intermetallic TaCoRuPt (Pmmm, #47) / r2SCAN / bulk modulus 256 GPa
C22H16N2O8 (P-1) / HSE06 / calculated least direct gap 3.23 eV / calculated band gap with spin-orbit coupling 3.23 eV
Cu10GaAl6 (P-31m) / r2SCAN / permittivity at 633 nm (ε1) -4.8 / permittivity at 633 nm (ε2) 23
B2F9O6Tm5 (C2/c, #15) / r2SCAN / field gradient Vzz (B) 2.92 ×10²¹ V/m² / field gradient's asymmetry (B) 0.04 / quadrupole coupling size (B) 2.87 MHz / highest NQR line (B) 1.43 MHz
Ba(OH)Cl·4H2O (P-1) / r2SCAN+rVV10 / volume 10.6 Å³/atom
LaYSe2 (R-3m) / r2SCAN+rVV10 / interband ε2 (3 eV) 1.4 / interband ε2 (5 eV) 6.1
intermetallic Ni5Pt2Ga2 (C2/m, #12) / r2SCAN / volume 12.3 Å³/atom
intermetallic CoAgZn6 (P-6m2, #187) / r2SCAN / volume 13.8 Å³/atom
CrNb2Te4 (chromium niobium telluride) (C2/m, #12) / r2SCAN / energy of formation -0.51 eV/atom
CuAlBr4 (copper aluminum bromide) (P-42c, #112) / GW (G0W0@r2SCAN) / quasiparticle weight at valence top 0.72 / quasiparticle weight at conduction bottom 0.83
Ba2Bi2CaCuF14 (C2/c, #15) / r2SCAN / magnetisation 0.037 T
Li4FeO(PO4)2 (C2/m) / r2SCAN+U / calculated band gap 0.00 eV